Simulation summary

[HSE06 on r2SCAN geometries] amorphous In-Ga-Zn oxide (In:Ga:Zn = 10:1:1), O atom (bonded to 3 In and 1 Zn; 3.56 Å from the defect) at an O vacancy (charge 0; the missing O was bonded to 3 In; nearest metals In at 2.0 Å, In at 2.1 Å, In at 2.3 Å, In at 2.9 Å and Zn at 3.2 Å) (remark: such values missed their lab check; a learned potential made the glass; it may ionize in a larger cell): quadrupole coupling C_Q of ¹⁷O = -2.81 MHz
[HISS] normal Al-O bond near the interface of a-Al₂O₃ on a-InGaZn₄O₇, 1.3 Å into the amorphous Al2O3 from interface 2, total charge 0, reaction: Al-O + H2 → Al-H + H-O (remark: one path at one site in one model; more than one step, with one saddle converged; not checked against measurements): forward barrier = 2.44 eV, reverse barrier = 0.41 eV
[r²SCAN] HfO₂:Si (Pca2₁, Si on 6.25% of cation sites), (001) film, in-plane biaxial strain -2%, a single quasi-random Hf₃₀Si₂O₆₄ configuration, best (lowest) unconstrained path found for reversing P in 32 f.u. (remark: not checked against measurements; the saddle is unconfirmed): switching barrier = 14.8 meV per formula unit
[r2SCAN with HSE06 band edges] indium gallium zinc oxide [R3m, No. 160], magnesium at the gallium position (MgGa), Δμ_i = 0 for all elements, relative to the elemental phases (remark: not checked against measurements): formation energy with Fermi level in mid gap = -0.27 eV, most stable charge with Fermi level in mid gap = -1 e
[detailed balance with unit sticking on rev-vdW-DF2] RuCl2(CO)3 adsorbed on Ru(0001) (remark: this method missed its lab check on binding energies; some starts fell apart, so it may be short-lived): log10 of the desorption rate constant in s⁻¹ (200 °C) = -33.4, log10 of the desorption rate constant in s⁻¹ (300 °C) = -24.5, log10 of the desorption rate constant in s⁻¹ (400 °C) = -18.3
[CCSD(T)//ωB97X-D3(BJ)] gas-phase dissociation BMe(NEtMe) → B(NEtMe) + CH3 (remark: not checked against measurements): bond dissociation energy at 0 K = 2.81 eV
[ωB97M-V//ωB97X-D3(BJ)] gas-phase ion-pair formation e⁻ + GeMe(SiH3) → GeMe⁺ + SiH3⁻ + e⁻ (remark: not checked against measurements): thermochemical threshold energy at 0 K = 7.85 eV
[r2SCAN+rVV10] RuAl(001)/BaTiO₃(001)/RuAl(001) capacitor (P4mm film, Ru-terminated electrodes) under short-circuit boundary conditions, 17 cation layers, TiO₂-terminated, CsCl-type RuAl strained to match the film, abrupt interfaces, single domain, layers numbered from the interface the polarization points away from (remark: not checked against measurements; the electrode is strained by up to 5.9%): mean cation Bader charge in cation plane 7 = 2.30 e, mean cation Bader charge in cation plane 8 = 1.56 e, mean cation Bader charge in cation plane 9 = 2.30 e, mean cation Bader charge in cation plane 10 = 1.56 e, mean cation Bader charge in cation plane 11 = 2.30 e, mean cation Bader charge in cation plane 12 = 1.56 e
[ωB97M-V/SMD//B3LYP-D4] reaction in water in which the HO₂⁻ anion oxidizes the Ge–H bond of the Ge cluster model GeH(GeH₃)₂-H, 1 further explicit water, etchant at 1 mol/L, one-step oxidation (remark: this method missed its lab check; the change with temperature is unreliable; probably too high, as this functional overestimates saddles with a long O-O bond; with so few waters the separated reactants lie too high, so the etchant seems too reactive; ωB97M-V's barriers for Ge and SiGe are far above those from measured etch rates): Gibbs energy barrier at 80 °C (largest rise from the reactants or any minimum reached first) = 136.7 kJ/mol, log10 of the Eyring rate per bond in s⁻¹ (80 °C, 1 mol/L of etchant) = -7.3
[r2SCAN-D4/SMD//B3LYP-D4] cleavage of the Si–C bond in SiF₃-CH₂SiH₃ (model cluster for SiC or SiCO) by aqueous HF₂⁻, 3 additional explicit water molecules, 1 M etchant, associative mechanism (remark: this method missed its lab check): Gibbs energy of the product complex relative to the separated reactants (25 °C) = -93.2 kJ/mol
[transition-state theory on r2SCAN+rVV10] non-crystalline SiO₂, one triplet O2 molecule (remark: a learned potential made the glass; the search can miss sites where the gas takes an electron or reacts; uncertain by an order of magnitude or more): log10 of the permeability in mol/(m s Pa) (dilute gas, 200 °C, median over 5 cells) = -20.8, log10 of the permeability in mol/(m s Pa) (dilute gas, 400 °C, median over 5 cells) = -19.1, log10 of the permeability in mol/(m s Pa) (dilute gas, 900 °C, median over 5 cells) = -17.3
[RPBE//r2SCAN+rVV10] Si(100)-(2×1), with one F on each dimer atom, etch step (*Ge)SiF3 + *Ge-F → *Ge + *Ge + SiF4(g) (SiF4 leaving, with a neighbour's F; once the site has reacted with 2 F2; Ge in place of three of the site's Si neighbours), 1.18 nm² cell (remark: not checked against measurements): reaction energy (to the adsorbed products, before desorption) = -1.22 eV
[r²SCAN] wurtzite AlN with Lu on 16.7% of the cation sites, (0001) film at 0% biaxial strain, one quasi-random Al40Lu8N48 cell, single domain (remark: not checked against measurements): elastic constant C11 = 334 GPa, elastic constant C12 = 139 GPa, elastic constant C13 = 120 GPa, elastic constant C33 = 291 GPa, elastic constant C44 = 104 GPa
[HSE06] diamond (carbon), complex of aluminum on a lattice site and a hydrogen interstitial (Al_{C}–Hᵢ), energetically preferred configuration in each charge state (remark: the pair may not be bound): lowest principal value of the elastic dipole (positive if it expands the crystal) (charge -1, Fermi level at the valence band top) = 31.7 eV, middle principal value of the elastic dipole (positive if it expands the crystal) (charge -1, Fermi level at the valence band top) = 35.3 eV, highest principal value of the elastic dipole (positive if it expands the crystal) (charge -1, Fermi level at the valence band top) = 64.5 eV
[RPBE//rev-vdW-DF2] elementary step CH₃I* → CH₃* + I* on the Si-terminated (210) surface of TiSi (cell with b < c < a): activation barrier from the adsorbed reactant = 0.96 eV, energy of the transition state relative to the gas-phase reactant = 0.63 eV
[LAK ΔSCF on r2SCAN geometries] amorphous In-Ga-Zn oxide (In:Ga:Zn = 2:2:1), In atom (neighbours O at 2.02, 2.06, 2.15, 2.22 and 2.53 Å; nearest metal Ga at 2.98 Å; 3.55 Å from the defect) at interstitial H (charge +1; as a hydroxyl; nearest metals Ga at 2.3 Å, Ga at 2.5 Å, Zn at 2.6 Å, In at 2.7 Å and Zn at 3.2 Å) (remark: not checked against measurements; a learned potential made the glass; without the cell's charged background, about 0.2 eV higher per unit of positive charge): core-level In 3d binding-energy shift (relative to its element's mean in the defect-free film) = 0.69 eV
[B3LYP-D4/C-PCM with no outer waters] aqueous [Ce(C6H4O2)(H2O)7]⁺, tricapped trigonal prismatic, doublet, ligand bound by 2 phenolic O; ligand, in any protonation state: catecholate: highest harmonic wavenumber = 3841 cm-1
[optB88-vdW//rev-vdW-DF2] breakdown of CCHCHCCHCC already adsorbed on molybdenum (110) into CCHCHC* and CHCC* (remark: the same calculation in rev-vdW-DF2 missed its lab check): activation barrier from the adsorbed reactant = 1.17 eV
[r²SCAN] Hf at the Σ5 (310)[001] symmetric tilt grain boundary in fcc Cu, substituting for Cu 1.6 Å from the boundary plane, one solute atom per 0.81 nm² (remark: this method missed its lab check): segregation energy from a substitutional site in bulk Cu (negative if bound) = -0.66 eV
[r2SCAN+rVV10] Y-doped polar orthorhombic HfO₂ (Pca2₁) with Y on 6.25% of cation sites and charge-compensating vacancies on 1.56% of O sites, film orientation (111), +1% biaxial strain, Hf₃₀Y₂O₆₃ simulation cell, one quasi-random structure: effective coordination number of Y = 6.3, mean bond length of Y = 2.263 Å, effective coordination number of Hf = 6.6, mean bond length of Hf = 2.135 Å, effective coordination number of O = 3.4, mean bond length of O = 2.139 Å
[RPBE//rev-vdW-DF2] C₂H₅ adsorbed on NiSi(111) exposing both Ni and Si atoms (remark: the same calculation in rev-vdW-DF2 missed its lab check): formation energy (against CH4(g) and H2(g)) = 0.80 eV
[rev-vdW-DF2] CHCHCHCC on the silicon-terminated PtSi(011) surface, Miller index referred to axes b < a < c (remark: the surface itself rearranges): shortest bond from adsorbate C to surface Si = 1.82 Å, shortest bond from adsorbate C to surface Pt = 2.10 Å, longest C-C bond length within the adsorbate = 1.44 Å, longest C-H bond length within the adsorbate = 1.10 Å
[B2GP-PLYP-D3(BJ)//ωB97X-D3(BJ)] gaseous Re(OH)4, name: tetrahydroxorhenium (remark: not checked against measurements): vertical ionization energy = 8.35 eV, adiabatic ionization energy = 7.04 eV, vertical electron affinity = 1.01 eV
[HISS + transition-state theory with a kT/h prefactor] Si dangling bond backed by three C near the nitrided SiO₂/4H-SiC interface on the polar faces, 0.7 Å into the 4H-SiC from interface 1, the Si face, (0001), of 4H-SiC against nitrided SiO2, total charge 0, reaction: Si• + HF → Si-F + H (remark: one path at one site in one model; the products have a lower arrangement; not checked against measurements): log10 of the zero-point-corrected reverse rate per second (at 125 °C) = -2.2, log10 of the zero-point-corrected reverse rate per second (at 400 °C) = 4.2